First-principles data

Compound	Space group	Method	n-type doping limit (E_CBM − E_F) [eV]
Ba5CuO(PO4)3	P63/m	the study of doping limits (r2SCAN, against HSE06's band edges)	3.25